r²SCAN+rVV10//rev-vdW-DF2 predicts that the reaction Ru(dmbd)(CO)3* → Ru(CH3C(CH)C(CH2)CH3)(CO)3* + H* on Ru(0001) precovered with 10.1 H per nm² (1.59 nm² cell, dmbd: 2,3-dimethylbutadiene) (remark: the same calculation in rev-vdW-DF2 missed its lab check on clean surfaces' barriers; a ligand is bound by another atom than usual; the search may have missed a lower arrangement of the layer) has an activation energy from the adsorbed reactant of 0.67 eV. optB88-vdW//rev-vdW-DF2 gives CH₂OH(ads) → HCHO(ads) + H(ads) on the Rh(100) surface (remark: the same calculation in rev-vdW-DF2 missed its lab check) an activation energy from the adsorbed reactant of 0.61 eV. rev-vdW-DF2 predicts that the elementary step MoOCl₃* → MoCl₃* + O* on Zn-covered Mo(110) with 14.3 preadsorbed Zn atoms per nm² (simulation cell of 1.12 nm² in the surface plane) (remark: this method missed its lab check on clean surfaces' barriers) has an activation energy from the adsorbed reactant of 1.72 eV, an apparent activation barrier, referenced to the gas-phase reactant of -0.07 eV and a TS energy shift, covered minus clean surface, gas-referenced of 4.72 eV. rev-vdW-DF2 gives the dissociation of Ir(hfac)(CO)* into Ir(CO)* and hfac* on Ir(100) (hfac: hexafluoroacetylacetonate) (remark: this method missed its lab check; a bond is so stretched that an adsorbate may be little more than its pieces; the barrier may be too low, as DFT didn't follow the whole path) an activation energy from the adsorbed reactant of 0.68 eV.